Simulation summary

Within DFT-HSE06, Ca2 O6 Ru1 Sb1 [C2/m, monoclinic] (remark: doubtful: it includes the strain energy of another functional's geometry) is found to have a formation energy of -2.06 eV per atom.

Pb2 Se1 Te1 [Fd-3m, cubic] was studied in DFT-HSE06, where its formation energy equals -0.53 eV per atom.